Within r2SCAN+rVV10, an Au interstitial (Au$_\text{i}$) in 3R-molybdenum(IV) sulfide (No. 160) (remark: a lower state may be missing; the spin is unsure) is found to have a number of unpaired electrons per defect of charge +1 of 0.0, a number of unpaired electrons per defect of charge 0 of 1 and a m$_{loc}$(Au), q = 0, PAW-sphere projection of 0.08 Bohr magnetons.

O vacancy near the amorphous La$_{2}$O$_{3}$/amorphous SiO$_{2}$ interface (4.0 Å from interface 2 in a-La$_{2}$O$_{3}$, coordinated by 4 La) was studied in hybrid DFT (HSE06) (remark: one site in one model), where its net spin moment of the cell at charge +1 equals 1 Bohr magnetons, its d$_{min}$(La–La) across the vacancy, q = +1 equals 3.87 Å and its Hirshfeld spin on the main spin-bearing atom, La, q = +1 equals 0.28 Bohr magnetons.

Within ωB97M-V/SMD//B3LYP-D4, the aqueous cleavage of the Zr-O bond of ZrF3-OSi(OH)3 (a cluster model of a silicate of Zr) by acid hydrolysis with H3O⁺ (3 further explicit waters, etchant at 1 mol/L, hydrolysis) (remark: this method missed its lab check; B3LYP-D4 and ωB97M-V disagree, so the saddle may be misplaced; the metal has fewer neighbors than in many solids, so may react far more easily than its film; the metal may hold too few waters; ωB97M-V's barriers on metals are below measured ones; forms with a further bridge, which can be much lower, were left out) is found to have a gas-phase electronic contribution to the activation free energy at 25 °C of -10.8 kJ mol⁻¹, an implicit solvation contribution to the free energy barrier at 25 °C of 12.1 kJ mol⁻¹, a zero-point vibrational energy (ZPVE) contribution to the Gibbs energy of activation at 25 °C of 0.6 kJ mol⁻¹, a thermal enthalpy part of the Gibbs energy barrier at 25 °C of -0.7 kJ mol⁻¹ and a -TΔS term in the Gibbs free energy barrier at 25 °C of 3.3 kJ mol⁻¹.

S_Te at the perfect screw dislocation in zinc telluride (ZnTe) (No. 216) (1/2⟨110⟩ Burgers vector, ⟨110⟩ line direction, most stable core configuration found, defect spacing 17.3 Å along the line) was studied in DFT (r2SCAN) (remark: this method missed its lab check in Si), where its segregation energy to the dislocation for charge state 0, sign chosen so that positive means attraction equals 0.28 eV.

Within binary-encounter-Bethe (BEB) theory on Hartree-Fock orbitals with an ωB97M-V threshold, gaseous AlH2(tBu) (name: (tert-butyl)dihydridoaluminium) (remark: this method missed its lab check) is found to have a maximum total EI cross section of 14.7 Å².

Within transition-state theory on PBEsol, Nb adatom at a close-packed V(110) step (remark: the same calculation in r2SCAN+rVV10 missed its lab check on barriers) is found to have an edge-diffusion jump rate per path along the base of the step at 25 °C of 1.3e+09 s⁻¹, an edge-diffusion jump rate per path along the base of the step at 100 °C of 5.7e+09 s⁻¹, an edge-diffusion jump rate per path along the base of the step at 250 °C of 3.2e+10 s⁻¹ and an edge-diffusion jump rate per path along the base of the step at 400 °C of 8.3e+10 s⁻¹.

Within DFT (r2SCAN), an O atom (bonded to 2 In and 2 Zn; 3.89 Å from the defect) at an O vacancy holding two H (charge +2; as one H on metal and a hydroxyl; the missing O was bonded to 3 In and 1 Zn; nearest metals Zn at 1.7 Å, In at 2.0 Å, In at 2.6 Å, In at 3.0 Å and In at 3.6 Å) in a-InZnO (In:Zn = 1:3) (remark: not checked against measurements; a learned potential made the glass; without the cell's charged background, about 0.2 eV higher per unit of positive charge; with the core hole its sign may differ) is found to have an initial-state O 1s core-level shift (CLS) from the mean O binding energy in the defect-free film of 0.10 eV and an O 1s binding energy shift in the initial-state approximation, relative to the same atom without the defect of -0.06 eV.

Within DD-r2SCAN, a Ti monovacancy (V$_\text{Ti}$) in anatase (titanium(IV) oxide) (spin-polarized, total moment 0 μB at charge state -2 and 1 μB at charge state -3, not the lowest-energy structure but a metastable one at charge state -2) (remark: one charge is never the lowest (negative U); a lower electronic state was found; from an extrapolated curve; such values missed their lab check) is found to have a Franck–Condon relaxation energy in charge state -3 after a vertical transition from charge state -2 of 4.42 eV.

polar orthorhombic (Pca21) Hf0.75Zr0.25O2 with Ti on 3.12% of the cation sites (stress-free, one quasi-random Hf23Zr8TiO64 cell, single domain, axis 1 the long one and 3 along the polarization as counted from fluorite) was studied in hybrid DFT (HSE06) (remark: not checked against measurements), where its piezoelectric modulus e$_{33}$ equals -1.57 C/m², its piezoelectric modulus e$_{31}$ equals -2.49 C/m², its piezoelectric modulus e$_{32}$ equals -1.79 C/m², its piezoelectric modulus e$_{15}$ equals -0.46 C/m² and its piezoelectric modulus e$_{24}$ equals 0.51 C/m².

Within HSE06 on r2SCAN geometries, an In atom (neighbours O at 2.11, 2.14, 2.16 and 2.21 Å; nearest metal In at 2.90 Å; 2.14 Å from the defect) with the most spin in its sphere at an O vacancy with one H 3.4 Å away (charge 0; as H on metal; the missing O was bonded to 2 In and 1 Ga; the metals nearest to the vacant site are In at 2.0 Å, In at 2.1 Å, In at 3.4 Å, In at 3.5 Å and In at 3.7 Å) in a-InGaO (In:Ga = 3:1) (remark: not checked against measurements; a learned potential made the glass; this method's Ga and In couplings were 30 to 70% too small in two measured radicals; the isotropic part lacks core polarization; this form is never the stable one in HSE06) is found to have a ¹¹⁵In hyperfine tensor average (A$_{xx}$ + A$_{yy}$ + A$_{zz}$)/3 of 2695 MHz, a principal value of A(¹¹⁵In) with the smallest magnitude of 2620 MHz, a ¹¹⁵In A-tensor principal value (middle by absolute value) of 2623 MHz and a largest-magnitude principal value of the ¹¹⁵In hyperfine tensor of 2840 MHz.

The vacancy-H pair (V$_\text{O}$–H$_\text{i}$) in monoclinic hafnium dioxide (on O bonded to 4 Hf at 2.20 Å on average, magnetization 1 μB per cell at charge 0 and 0 μB per cell at charge -1, not the lowest-energy form at charge 0) was studied in HISS (remark: one charge is never the lowest (negative U); such values missed their lab check), where its Franck–Condon relaxation energy in charge state 0 after a vertical transition from charge state -1 equals 1.73 eV and its Franck–Condon relaxation energy in charge state -1 after a vertical transition from charge state 0 equals 1.30 eV.

Within DD-r2SCAN, Li on Zn's site next to N on O's site in InGaZnO4 (P2/m) (with its cations ordered, on the O site with 2 Ga + 2 Zn neighbours at a mean 2.03 Å, net spin 1 μB at charge +3 and 2 μB at charge +2, in a metastable form at charge +3) (remark: it has rearranged away from the named sites; one charge is never the lowest (negative U); such values missed their lab check) is found to have an effective vibrational energy ħΩ of the charge +3 state along the +3/+2 configuration coordinate of 31 meV, a Franck–Condon relaxation energy in charge state +2 after a vertical transition from charge state +3 of 1.63 eV, a dimensionless Huang–Rhys coupling constant S for the defect relaxing in charge state +2 from its charge +3 geometry of 43, an effective vibrational energy ħΩ of the charge +2 state along the +3/+2 configuration coordinate of 35 meV and a free-to-bound emission linewidth at 0 K (electron capture in charge state +3) of 0.60 eV.

S substituting for Mo at the coincidence interface of tetragonal MoSi2(110) with Ru(0001) (substituting for Mo 0.7 Å from the interface plane, one solute atom per 1.24 nm², matched at 7:19 surface cells, rotated by 4.2°, Ru strained by 1.6% and 1.3%) was studied in DFT (r2SCAN) (remark: not checked against measurements; an idealized interface, with no sites tried inside the Ru), where its segregation energy E$_{seg}$ (zero: solute substituting in bulk MoSi$_{2}$, negative: bound) equals -2.26 eV.

Within r2SCAN ΔSCF, an In atom (with a share of the trapped electrons; neighbours O at 2.11, 2.19 and 2.24 Å; nearest metal Ga at 2.62 Å; 1.77 Å from the defect) at an O vacancy holding one H (charge -1; as H on metal; the missing O was bonded to 2 In and 1 Ga; nearest metals Ga at 1.5 Å, In at 1.8 Å, In at 2.3 Å, Ga at 3.0 Å and Ga at 3.3 Å) in a-InGaO (In:Ga = 1:1) (remark: not checked against measurements; a learned potential made the glass; it may ionize in a larger cell; metals trap two of the electrons, and in HSE06 such forms are almost never as stable as charge +1; without the cell's charged background, about 0.2 eV higher per unit of positive charge) is found to have an In 3d binding energy relative to the average for indium in the defect-free film of -0.35 eV.

A Zn atom (bonded to 4 O; 3.83 Å from the defect) at interstitial H (charge +1; as a hydroxyl; nearest metals In at 2.6 Å, In at 2.7 Å, In at 2.8 Å, Zn at 3.0 Å and In at 3.1 Å) in a-InZnO (In:Zn = 1:1) was studied in DFT (r2SCAN) (remark: such values missed their lab check; a learned potential made the glass), where its ⁶⁷Zn C_Q equals -25.7 MHz and its electric-field-gradient (EFG) asymmetry η equals 0.76.

an Nb atom dissolved interstitially in amorphous Ta$_{4}$N (largest interstitial voids as initial sites, relaxed, arithmetic mean over sites) was studied in PBEsol on r2SCAN geometries (remark: not checked against measurements; a learned potential made the glass), where its solution energy relative to bulk Nb equals 0.04 eV.

An Au substitutional on Ge (Au$_\text{Ge}$) in zinc-blende Ge$_{0.5}$Si$_{0.5}$ (ordered approximant, net defect charge +1 e, 1×10²⁶ defects/m³, e-ph scattering omitted) was studied in r2SCAN + T-matrix and Boltzmann transport (remark: this method missed its lab check on dopants that give free carriers; rough, as its electronic state depends on the k-points; the real, disordered material conducts heat much less well), where its average phonon-defect scattering rate at 0.5 THz due to force-constant changes only equals 1.3 ns⁻¹, its average phonon-defect scattering rate at 1 THz due to force-constant changes only equals 79 ns⁻¹, its average phonon-defect scattering rate at 1.5 THz due to force-constant changes only equals 350 ns⁻¹, its average phonon-defect scattering rate at 2 THz due to force-constant changes only equals 78 ns⁻¹, its average phonon-defect scattering rate at 3 THz due to force-constant changes only equals 83 ns⁻¹ and its average phonon-defect scattering rate at 4 THz due to force-constant changes only equals 84 ns⁻¹.

the elementary step *O$_{3}$ → *O$_{2}$ + *O on Ru(0001) in the presence of 1.9 adsorbed MeCp per nm² (lateral cell area: 1.59 nm²) was studied in harmonic transition-state theory on optB88-vdW//rev-vdW-DF2 (remark: the same calculation in rev-vdW-DF2 missed its lab check on clean surfaces' barriers; an adsorbed state may be short-lived; no saddle, as the path falls straight to the products; may be too fast, as any rise to the separated fragments isn't counted; a reactant or product has no intact minimum), where its log10 of the site-normalized backward rate constant in s⁻¹ at unit coverages, 300 °C equals -11.5.

an O vacancy near the interface of SiO$_{2}$ on a Si$_{0.75}$Ge$_{0.25}$(001) layer strained to the Si lattice (2.0 Å into the amorphous SiO2 from interface 1, total charge 0, reaction: Si-Si + HF → Si-F + H-Si) was studied in RPBE (remark: one path at one site in one model; may include a change elsewhere in the stack; not checked against measurements), where its E$_{a}$ (forward) equals 1.11 eV, its back-reaction barrier, E$_{b}$,rev equals 2.10 eV and its reaction energy equals -1.00 eV.

Within hybrid DFT (HSE06), the Mn-O pair (Mn$_\text{Ga}$–O$_\text{N}$) in alpha-gallium mononitride (charge 0, spin 5/2, about Cs symmetry, nucleus: O with 3 Ga at 1.97 to 1.98 Å and 1 Mn at 2.16 Å, part of the defect, 2.16 Å from the atom with the most spin) is found to have a ¹⁷O principal hyperfine coupling constant (smallest in magnitude) of -6.23 MHz, a ¹⁷O principal hyperfine coupling constant (middle by magnitude) of -6.44 MHz, an oxygen-17 hyperfine interaction tensor eigenvalue farthest from zero of -8.94 MHz and a core-polarisation term of the isotropic ¹⁷O HFCC of 0.92 MHz.

Within DFT (r2SCAN), Pd diffusion along the Σ5 (210)[001] symmetric tilt grain boundary in fcc Rh (remark: this method missed its lab check) is found to have an activation enthalpy of diffusion in the [001] direction, including any defect formation enthalpy of 2.38 eV, an activation enthalpy of diffusion in the [1$\bar{2}$0] direction, including any defect formation enthalpy of 2.61 eV, an activation energy difference relative to bulk diffusion, along the easiest direction of -1.18 eV and a ΔQ + E$_{seg}$ for the direction of lowest activation energy, with ΔQ = Q$_{gb}$ − Q$_{bulk}$ of -1.60 eV.

single Sc atom on freestanding graphene with an alternating N/O-substituted divacancy of 4 rim atoms (saddle-point geometry for through-sheet diffusion) was studied in r2SCAN+rVV10, where its out-of-plane distance from the center plane of the sheet equals 0.07 Å, its atoms-in-molecules (AIM) charge on Sc equals 1.63 e, its r$_{min}$(Sc–N) equals 2.00 Å, its r$_{min}$(Sc–O) equals 2.03 Å, its r$_{min}$(Sc–C) equals 2.53 Å and its energy cost of deforming the sheet equals 1.26 eV.

An O atom (bonded to 1 In, 1 Ga and 1 Zn; 3.57 Å from the defect) at an O vacancy (charge +2; the missing O was bonded to 1 In and 2 Zn; nearest metals Zn at 1.9 Å, Zn at 2.2 Å, Zn at 2.6 Å, In at 3.0 Å and In at 3.4 Å) in amorphous mixed oxide of indium, gallium and zinc in the atomic proportions 1:1:4 was studied in DFT (r2SCAN) (remark: such values missed their lab check; a learned potential made the glass), where its NQCC C_Q for ¹⁷O equals 4.09 MHz and its electric-field-gradient (EFG) asymmetry η equals 0.31.

one additional H atom incorporated in an amorphous Ru$_{80}$P$_{20}$ matrix (averaged over structural models, ZPE neglected) was studied in DFT (r2SCAN) (remark: this method missed its lab check on diffusion barriers; a learned potential made the glass), where its ΔE$_{sol}$ per atom from H$_{2}$(g) at the lowest-energy site equals 0.01 eV.